First-principles data

* orthorhombic Fe4MnNi8PdPt2 (Fmm2): PBEsol mean distance from Mn to its 12 nearest neighbours 2.570 Å